Q: What does harmonic transition-state theory on RPBE//rev-vdW-DF2 give for the elementary step Si₃H₈* ⟶ SiH₃SiH₂* + SiH₃* on TaSi₂(10-12) (Si termination) precovered with 3.9 N(CH₃)₂/nm² (simulation cell of 1.53 nm² in the surface plane) (remark: the surface itself rearranges; an adsorbed state may be short-lived; the layer rearranges into a higher form than its reference, and a lower one may exist; only an estimate, as no saddle converged)?
A: The log10 of the backward rate constant in s⁻¹ (300 °C, per site at unit coverages) is -6.1.

Q: What does r2SCAN give for a Zn atom (bonded to 4 O; 3.01 Å from the defect) at an O vacancy holding one H (charge +1; as H on metal; the missing O was bonded to 2 Ga and 1 Zn; nearest metals Ga at 1.9 Å, Ga at 2.0 Å, Zn at 2.6 Å, Zn at 3.0 Å and Zn at 3.4 Å) in Ga-Zn-O in the amorphous phase (Ga:Zn at. ratio 1:5) (remark: such values missed their lab check; a learned potential made the glass; the sign means little, as η is near 1)?
A: The quadrupole coupling C_Q of ⁶⁷Zn is -9.3 MHz and the field-gradient asymmetry η is 1.

Task: estimate the r2SCAN result for the B_Si–Si_N pair in beta-Si₃N₄ (N site, CN = 3 (Si), d_avg = 1.73 Å, M = 0 μB (q = +2), 1 μB (q = +1)) (remark: this method missed its lab check).
Answer: transition level above valence band (+2/+1) 0.85 eV and transition level below conduction band (+2/+1) 4.14 eV

Task: estimate the transition-state theory on r2SCAN+rVV10 with PBEsol's prefactor result for one Ti adatom at the A step of Pt(111), the step with a square microfacet (remark: this method missed its lab check on barriers; the program warned about an electronic state; the slab's magnetism may be an artefact).
Answer: rate per path of descending the step by a hop (25 °C) 0.0093 s⁻¹, rate per path of descending the step by a hop (100 °C) 7.8 s⁻¹, rate per path of descending the step by a hop (250 °C) 17000 s⁻¹ and rate per path of descending the step by a hop (400 °C) 1.2e+06 s⁻¹

Q: What does r2SCAN-D4//ωB97X-D3(BJ) give for the gas-phase dissociative electron attachment e⁻ + Pd(NH2)(acac) → Pd(acac) + NH2⁻ (acac: acetylacetonato) (remark: not checked against measurements)?
A: The thermochemical threshold energy at 0 K is 1.82 eV.

Task: estimate the r2SCAN+rVV10 result for the etch step *Al + *NH2 + HF(g) → *Al-F + NH3(g) (HF turning NH2 into NH3; once the site has reacted with 1 HF) on AlN(10-10) surface with one OH on every surface Al atom and one H on every surface N atom (periodic slab with a lateral area of 0.93 nm²) (remark: not checked against measurements; the surface is metastable, as it has a lower form).
Answer: adsorption energy before reaction (negative if bound) -0.81 eV, reaction energy (from the separated reactants to the separated products) -1.33 eV and reaction energy (from the separated reactants to the separated products, at the best site found) -1.33 eV

Q: What does r2SCAN+rVV10 give for a Si dangling bond (backed by two Ge and one Si) near the interface of HfO2/SiO2 on Si0.75Ge0.25(001) strained to Si (0.6 Å into the Si0.75Ge0.25 from interface 4, the lower (001) face of Si0.75Ge0.25 against SiO2, total charge 0, reaction: Si-H + H2O → Si-OH + H2) (remark: one path at one site in one model; not checked against measurements)?
A: The energy of the initial state relative to the neutral passivated site alone and H2O in the gas is 0.02 eV, the energy of the transition state relative to the neutral passivated site alone and H2O in the gas is 1.56 eV and the energy of the final state relative to the neutral passivated site alone and H2O in the gas is -0.15 eV.

Task: estimate the r2SCAN result for amorphous Hf₂Si₂O₅N₂ with one added Ni atom (q = 0, mean over supercells) (remark: a learned potential made the glass).
Answer: Bader charge of Ni (at the start of migration) 0.17 e, net spin moment (at the start of migration) 0.0 μB, distance from Ni to its nearest atom (at the start of migration) 1.89 Å and strain energy of the glass (at the start of migration) 0.55 eV

Task: estimate the r2SCAN+rVV10//rev-vdW-DF2 result for SiH₃N(CH₃)₂ on the Si/Ti-terminated (0001) surface of Ti₅Si₃ (remark: the same calculation in rev-vdW-DF2 missed its lab check; run without spin, with rev-vdW-DF2's change with spin added; the program warned about an electronic state).
Answer: adsorption energy (negative if bound) -3.24 eV and formation energy (against CH4(g), NH3(g), SiH4(g) and H2(g)) -1.38 eV

Q: What does DD-PBE0 on HSE06 geometries give for the Al_Si–Hᵢ pair in zircon-type HfSiO₄ (charge +1, spin 1/2, about C1 symmetry, nucleus: Hf with 8 O at 2.05 to 2.31 Å, 2.2 Å from the atom with the most spin) (remark: the isotropic part lacks core polarization)?
A: The isotropic ¹⁷⁷Hf hyperfine coupling a is -13.9 MHz and the axial ¹⁷⁷Hf hyperfine coupling b (A∥ = a + 2b) is -0.80 MHz.

Task: estimate the DD-RSH-CAM result for the Siᵢ defect in ordered In₀.₂₅Al₀.₇₅P (P-43m) (chemically ordered alloy) (remark: a lower state may be missing; the guest may have taken a host atom's site; this method missed its lab check).
Answer: highest stable charge 4 e

Task: estimate the LAK ΔSCF on r2SCAN geometries result for a hydroxyl's O at an O vacancy holding two H (charge +2) in amorphous In-Ga-Zn-O (In:Ga:Zn = 2:1:1) (remark: a learned potential made the glass; some sites include a lasting rearrangement of the glass).
Answer: scatter (1σ) of the core-level O 1s binding-energy shift (over 8 sites) 0.36 eV

Task: estimate the HISS result for amorphous gallium zinc oxide (5:1 Ga:Zn) with one O replaced by F (in place of an O atom that was bonded to Ga at 1.81 and 1.92 Å and Zn at 2.02 Å, Fermi level at the bottom of the conduction band, with 1/2 F₂ and 1/2 O₂ as references) (remark: a learned potential made the glass; not checked against measurements; one site in one model).
Answer: formation energy (charge +1) -0.11 eV

Q: What does r2SCAN+rVV10 give for a Si atom (bonded to 2 H and 2 N, and to 2 Cu of the surface) of intact adsorbed SiH2(NMe2)2 on pristine Cu(111) (θ = 1.14 nm⁻²)?
A: The bond length Si-H is 1.63 Å, the shortest bond length Si-N is 1.71 Å, the longest bond length Si-N is 1.79 Å, the bond length Si-Cu (to the surface) is 2.33 Å and the height above the adsorbate-free surface's top heavy atom is 2.0 Å.

Task: estimate the r2SCAN+rVV10 result for ferroelectric orthorhombic (Pca2_1) Hf₀.₅Zr₀.₅O₂(111) sandwiched between short-circuited Pt(111) electrodes (6 cation planes thick, ordered alloy, fcc Pt strained to fit the film, abrupt single-domain model, polarization counted from cubic fluorite, with Al in place of all the outermost cations and 1/2 O removed for each outermost cation at its top interface) (remark: not checked against measurements; an electrode reconstructed; such voltages were far off in lab checks, mostly with the wrong sign).
Answer: built-in voltage (top electron barrier minus bottom, at zero displacement field) 0.25 V

Task: estimate the rev-vdW-DF2//r2SCAN+rVV10 result for the etch reaction SrF2(s) + 2 Hdmae(g) → Sr(dmae)2(g) + 2 HF(g) (dmae = 2-dimethylaminoethoxide) of SrF₂ in its bulk form (Fm-3m) (remark: only r2SCAN+rVV10 has a lab check's verdict).
Answer: overall reaction energy per atom removed 4.84 eV

Q: What does HSE06 on r2SCAN geometries give for a Zn atom (bonded to 4 O; 3.99 Å from the defect) at interstitial H (charge +1; as a hydroxyl; nearest metals Zn at 2.3 Å, Zn at 2.4 Å, Zn at 2.5 Å, Zn at 2.8 Å and In at 3.3 Å) in In-Zn-O in the amorphous phase (In:Zn at. ratio 1:3) (remark: such values missed their lab check; a learned potential made the glass; includes a lasting rearrangement of the glass)?
A: The quadrupole coupling C_Q of ⁶⁷Zn is 35.3 MHz.

Task: estimate the PBEsol on HSE06 geometries result for Zr on Hf's site next to Zr on Hf's site in monoclinic HfO2 (P21/c) (charge -1, spin 1/2, about C1 symmetry, nucleus: Hf with 7 O at 2.05 to 2.25 Å, 5.76 Å from the atom with the most spin).
Answer: net spin on the atom (in its Voronoi cell) 0.011 electrons

Task: estimate the HSE06 result for the La_Zr–N_O pair in baddeleyite (ZrO₂) (charge -1, spin 1/2, on the O site with 4 Zr at a mean 2.21 Å, about C1 symmetry, nucleus: O with 4 Zr at 2.12 to 2.36 Å, 2.6 Å from the atom with the most spin) (remark: this charge is never the stable one).
Answer: net p spin on the atom (in its PAW sphere) 0.027 electrons

Task: estimate the rev-vdW-DF2 result for bond scission SiHCl₃* → SiHCl₂* + Cl* on Ru/Si-terminated CsCl-structure RuSi(110) bearing 6.2 coadsorbed CO per nm² (simulation cell of 0.97 nm² in the surface plane) (remark: not checked against measurements; the surface itself rearranges).
Answer: reaction energy (each species adsorbed separately) -0.65 eV

Task: estimate the CCSD(T)//ωB97X-D3(BJ) result for the Au(PF₃) + Cl⁻ channel of DEA to gaseous AuCl(PF₃) (remark: not checked against measurements).
Answer: thermochemical threshold energy at 0 K 0.97 eV

Task: estimate the B3LYP-D4/C-PCM result for aqueous In-O scission with H₂O₂ as the etching species (no O-O cleavage, InF₂(H₂O)-OIn(OH)₂(H₂O) cluster for In₂O₃) (plus 3 explicit H2O, etchant conc. 1 M, route beginning with attachment of the incoming group to the metal) (remark: this method missed its lab check; a structure keeps a stray imaginary mode; the metal has fewer neighbors than in many solids, so may react far more easily than its film; the metal may hold too few waters; ωB97M-V's barriers on metals are below measured ones; forms with a further bridge, which can be much lower, were left out).
Answer: Gibbs energy rise at 25 °C (between the two points that set ωB97M-V's barrier) 43.7 kJ/mol

Task: estimate the RPBE on r2SCAN geometries result for the Crᵢ defect in RhSi (Pnma) (remark: not checked against measurements).
Answer: solution energy (against bulk Cr) 3.05 eV

Q: What does r2SCAN+rVV10 give for a surface Zn atom (bonded to 4 O; 1.3 Å below the adsorbate-free surface's top heavy atom; one of 3 alike) beside intact adsorbed Si2H6 on (0001)-oriented wurtzite-phase ZnO, surface-hydroxylated to 5.6 bridging OH groups/nm² (θ = 0.92 nm⁻²) (remark: the slab has an unscreened polarization field; at best metastable, as a reacted form is lower; a bond of the surface opens)?
A: The shortest bond length Zn-O is 1.96 Å and the longest bond length Zn-O is 2.07 Å.